{"compound": "Ni₄W", "space_group": "#139", "method": "DFT (PBEsol)", "bulk modulus B [GPa]": 242}